Simulation summary

ScPtAs(3 3 1) slab (F-43m, #216)
functional: r2SCAN
E_surf: 1.54 J m⁻²

K3MoO4 (P2_1/c, #14)
functional: r2SCAN+U
volume: 18.5 Å3/atom

MgPtGe (F-43m, #216)
functional: r2SCAN
volumetric mass density: 8.81 g/cm³
formation energy with respect to competing phases: 31 meV/atom
E_coh: 4.37 eV atom⁻¹
density of states at the Fermi level: 0.43 per eV per atom

SrYAlTiO6 (R3, #146)
functional: DD-RSH-CAM with spin-orbit coupling
calculated Eg^dir − Eg (DD-RSH-CAM): 0.06 eV

HfFeSb (F-43m, #216)
functional: r2SCAN
shear modulus μ: 75 GPa
Young's modulus (Y): 187 GPa

CoNiSi4(01-12) slab (R-3m, #166), spin polarisation off
functional: r2SCAN
work function Φ: 4.99 eV

Ti5Sn3 (P6_3/mcm, #193)
functional: r2SCAN
root-mean-square Fermi speed ⟨v_F²⟩^(1/2): 2.20 10⁵ m/s
plasma energy along the a direction: 1.77 eV
plasma frequency for light polarized along b: 1.77 eV
ħω_p,c: 2.58 eV

HfTiNb4O8N4(1 0 1) slab (P2_1, #4)
functional: r2SCAN
E_surf: 1.38 J m⁻²

Ta8O(1 1 2) slab (I4/mmm, #139)
functional: r2SCAN
work function Φ: 4.04 eV

Zn2SnS2Cl4 (P-4m2, #115)
functional: HSE06
calculated band-gap energy: 2.73 eV

Fe2Al2SiB6(1 1 1) slab (Cmmm, #65)
functional: PBEsol
work function Φ: 4.37 eV

HfZnGa2(1 1 4) slab (I4/mmm, #139)
functional: PBEsol
work function Φ: 4.22 eV